Task: estimate the DFT (r2SCAN) result for an O atom (bonded to 1 In and 2 Ga; 2.89 Å from the defect) at an O vacancy holding one H (charge -1; as H on metal; the missing O was bonded to 1 In, 1 Ga and 1 Zn; nearest metals Ga at 1.8 Å, Zn at 1.9 Å, In at 2.6 Å, Ga at 2.8 Å and Ga at 3.4 Å) in low-density amorphous structure of InGaZnO4 at 5.53 grams per cubic centimetre (remark: such values missed their lab check; a learned potential made the glass; metals trap two of the electrons, and in HSE06 such forms are almost never as stable as charge +1).
Answer: ¹⁷O C_Q 6.13 MHz and quadrupole asymmetry parameter η 0.14